First-principles data

crystal & case & functional & remark & Rice-Wang change in the work of separation per solute atom (negative if embrittling) (solute on the Al3Sc fracture surface) [eV] \\
\hline
interstitial B atom at the TiN(111)/Al$_{3}$Sc(111) coincidence interface with N termination on the TiN side & interfacial solute density of one atom per 0.87 nm², 1:4 surface cells in coincidence at 0°, TiN side strained by -3.4% and -3.4% & RPBE & the same calculation in r2SCAN missed its lab check; an idealized interface, with no sites tried inside the TiN; the conductor would break within itself first & -0.75 \\